compound	system	functional	remark	result
amorphous Al₂O₃ film surface with an areal OH density of 7.2/nm²	reaction O-[C4H12NSi]* + MoCp2H2 → O-MoH(C5H5)2* + [C4H12NSi]H (MoCp2H2 = bis(cyclopentadienyl)dihydridomolybdenum) at a full inhibitor layer of bis(dimethylamino)dimethylsilane (bound by SiMe2(NMe2)2 + H* → SiC4H12N* + C2H7N; 1.8 per nm²), in-plane cell area 1.11 nm²	r²SCAN+rVV10	not checked against measurements; from a constrained structure, not a true saddle; one patch of a glass that a learned potential made; the slab has a lower form; the true top may be higher	transition-state energy (relative to the separated reactants) 2.32 eV; activation barrier (from the adsorbed state) 2.91 eV
a-Si₃N₄ slab terminated by NH₂ (4.3 nm⁻²) and NH (4.3 nm⁻²)	reaction N-H* + MoO2Cl2 → N-MoO2Cl* + HCl at a full inhibitor layer of dichlorodimethylsilane (bound by SiMe2Cl2 + H* → SiC2H6Cl* + HCl; 2.6 per nm²), in-plane cell area 1.16 nm²	r²SCAN+rVV10	not checked against measurements; its edge-sharing tetrahedra may be unusually reactive; one patch of a glass that a learned potential made; the slab has a lower form	transition-state energy (relative to the separated reactants) 0.45 eV; activation barrier (from the adsorbed state) 1.27 eV; reaction energy (from the separated reactants to the adsorbed products) 0.08 eV; reaction energy (from the separated reactants to the separated products) 0.33 eV
clean (0001) surface of ruthenium	reaction Ru(EtCp)(NC4H4) → C11H12NRu* + H* (by C-H scission; Ru(EtCp)(NC4H4) = (ethylcyclopentadienyl)(pyrrolyl)ruthenium) at a full inhibitor layer of (dimethylamino)trimethylsilane (bound by SiMe3(NMe2) → SiC5H14N* + ½ H2; 1.9 per nm²), in-plane cell area 1.57 nm²	optB88-vdW//r²SCAN+rVV10	not checked against measurements; the inhibitors move aside, over an unknown barrier; the top may be a constrained point on the way into the layer	transition-state energy (relative to the separated reactants) -0.40 eV; shift of the transition-state energy by the inhibitor (inhibited less uninhibited surface, each at its best site) 2.53 eV
hydrogenated amorphous silicon carbonitride (a-SiCN:H, 39 at.% H, Si₃₆N₂₂C₂₈H₅₄ cell)	reaction Si-CH3 + CH3OH → Si-OCH3 + CH4 of one molecule with one Si-CH3 bond, for one representative 1.87 Å Si–C bond, attacked Si coordinated by 1 N and 3 C, leaving C by 3 H and 1 Si, at 111°, 111° and 112° to the breaking bond	r²SCAN+rVV10	barely checked against measurements; the glass is a bond-switching model; probably about 0.2 eV too low, to judge by coupled cluster on molecules	transition-state energy (relative to the free gas and the empty glass) 1.78 eV; activation barrier (from the molecule's lowest state beside the bond) 2.40 eV
amorphous SiO2 with 4.1 OH per nm²	reaction O-[C5H13O2Si]* + MoF6 → O-MoF5* + [C5H13O2Si]F at a full inhibitor layer of trimethoxy(propyl)silane (bound by Si(nPr)(OMe)3 + H* → SiC5H13O2* + CH4O; 2.8 per nm²), 1.45 nm² cell	rev-vdW-DF2//r²SCAN+rVV10	not checked against measurements; an unconfirmed saddle; one patch of a glass that a learned potential made; the slab has a lower form	transition-state energy (relative to the separated reactants) 1.25 eV; activation barrier (from the adsorbed state) 1.45 eV
amorphous HfO₂ film surface with an areal OH density of 6.7/nm²	reaction O-H* + Hf(MeCp)2Me(OMe) → O-Hf(MeCp)2(OMe)* + CH4 (Hf(MeCp)2Me(OMe) = methoxo(methyl)bis(methylcyclopentadienyl)hafnium) at a full inhibitor layer of (dimethylamino)trimethylsilane (bound by SiMe3(NMe2) + H* → SiC3H9* + C2H7N; 2.5 per nm²), in-plane cell area 1.19 nm²	ωB97M-V//r²SCAN+rVV10	not checked against measurements; a spectator ligand has slipped on or left its metal; one patch of a glass that a learned potential made	transition-state energy (relative to the separated reactants) 1.96 eV; activation barrier (from the adsorbed state) 2.98 eV; shift of the transition-state energy by the inhibitor (inhibited less uninhibited surface, each at its best site) 2.45 eV
clean TiN(100) surface	reaction RuO4 → RuO3* + O* at a full inhibitor layer of ethanethiol (bound by EtSH → C2H5S* + ½ H2; 5.0 per nm²), less one molecule per cell,, in-plane cell area 1.78 nm²	rev-vdW-DF2//r²SCAN+rVV10	not checked against measurements; its electronic state is in doubt; other bonds change too; the inhibitors move aside, over an unknown barrier	transition-state energy (relative to the separated reactants) -4.40 eV; activation barrier (from the adsorbed state) 1.25 eV; shift of the transition-state energy by the inhibitor (inhibited less uninhibited surface, each at its best site) 1.22 eV; reaction energy (from the separated reactants to the adsorbed products) -4.64 eV
clean (110) surface of molybdenum	reaction Hf(NMe2)4 → C8H23HfN4* + H* (by C-H scission; Hf(NMe2)4 = tetrakis(dimethylamido)hafnium) at a full inhibitor layer of ethanol (bound by EtOH → C2H5O* + ½ H2; 5.9 per nm²), in-plane cell area 1.54 nm²	r²SCAN+rVV10	not checked against measurements; an unconfirmed saddle	transition-state energy (relative to the separated reactants) 0.91 eV; activation barrier (from the adsorbed state) 1.55 eV; shift of the transition-state energy by the inhibitor (inhibited less uninhibited surface, each at its best site) 4.16 eV